Crystal, Space group, Functional, Result
Sc₂S₂IBr, "Pmm2, #25", r²SCAN+rVV10, mh* (DOS) 0.86 m_e; valence band effective density of states Nv at room temperature 2e+19 per cm³; splitting of the top two valence bands 0.28 eV
Mg₁₄CuGa, "P6̄m2, #187", r²SCAN, Re εr at 633 nm wavelength -35; imaginary part of the dielectric function at 633 nm 14
NaHgBr3, P-1, r²SCAN+rVV10, distance to the convex hull 36 meV atom⁻¹; cohesive energy 2.27 eV/atom; volumetric mass density 5.14 g/cm³; E_form (SOC) -1.005 eV/atom
Ca2TiPt3Si4, P-4m2, r²SCAN, shear modulus μ 45.2 GPa; E 121 GPa; ν 0.34; volumetric mass density 7.72 g/cm³; bulk modulus (K) 125 GPa; universal anisotropy index A^U 0.25